DFT results

free-standing (111) slab of polar orthorhombic (Pca21) Hf0.5Zr0.5O2 with 5 cation layers, polar axis c, Hf and Zr in alternate planes, with 1 × (O replaced by N on the positive face and H⁺ added on the negative face) per 45 Å² cell
functional: r2SCAN+rVV10
remark: not checked against measurements; sensitive to the arrangement of H; the k-mesh can miss a band edge
electron affinity χ of the positively poled surface, referenced to the bulk conduction band minimum: 2.58 eV
electron affinity E_vac − EC (bulk EC, surface with negative bound polarization charge): 1.87 eV

a free-standing (100) film of 6 cation layers cut from antipolar orthorhombic (Pbca) ZrO2, indexed on a 10.1 × 5.3 × 5.1 Å cell, with 4 H2O taken up on each face per 27 Å² cell
functional: r2SCAN+rVV10
remark: not checked against measurements; some molecules are loosely bound and turn easily; sensitive to the arrangement of H; the k-mesh can miss a band edge
depth of the bulk conduction band minimum below the mean vacuum level of the two faces: 3.58 eV

free-standing (001) slab of polar orthorhombic (Pca21) HfO2 with 6 cation layers, Ps along c, 1×2 surface mesh, O²⁻ added to and removed from the positive and negative faces respectively, 1 each per 52 Å² cell
functional: one-shot HSE06 on r2SCAN+rVV10 orbitals and geometries
remark: not checked against measurements; the k-mesh can miss a band edge
electron affinity χ of the positively poled surface, referenced to the bulk conduction band minimum: 2.12 eV
electron affinity E_vac − EC (bulk EC, surface with negative bound polarization charge): 2.64 eV

unsupported 4-cation-layer slab model of the rutile (P42/mnm) TiO2 (110) surface, 2×1 cell, with 2 × (O replaced by 2 F) on each face per 38 Å² cell
functional: one-shot HSE06 on r2SCAN+rVV10 orbitals and geometries
remark: not checked against measurements; one-shot gaps come out too wide in this compound; the k-mesh can miss a band edge
mean electron affinity of the two faces: 5.80 eV
calculated band gap (counting any surface states): 3.92 eV